DFT results

RPBE//r2SCAN+rVV10 run on amorphous SiO2 with 4.1 OH per nm², reaction O-H* + SiI4 → O-SiI3* + HI (first ligand exchange), 1.45 nm² cell (remark: r2SCAN+rVV10 missed its lab check on barriers; one patch of a glass that a learned potential made) finished: activation barrier (from the adsorbed state) = 0.89 eV, transition-state energy (relative to the separated reactants) = 1.45 eV, reverse barrier (from the adsorbed products) = 1.14 eV, overall barrier (largest rise from any state to a later one, desorption included) = 1.45 eV